bare monoclinic HfO2(001), ordered monolayer of the carboxylic acid C3H6O2 (R-COOH → RCOO* + H*, R = ethyl, H* on a surface anion) by r2SCAN+rVV10 on rev-vdW-DF2 geometries (remark: not checked against measurements; a small difference, which magnifies errors; at one density or more, includes a rearrangement of the surface) -> energy change per molecule added on taking the packing density from 2.53 to 3.79 per nm² (negative if energy is released) -2.1 eV
β-Ga2O3 (C2/m), interstitial O next to interstitial O, charge -2, atom: O with 4 Ga at 1.92 to 2.19 Å and 1 O at 2.25 Å, 2.3 Å from the defect by PBEsol ΔSCF on r2SCAN geometries (remark: such values missed their lab check) -> oxygen 1s core-electron binding energy minus its value at the same site in the defect-free lattice -1.20 eV, O 1s binding energy minus its site-averaged value in the defect-free lattice -1.09 eV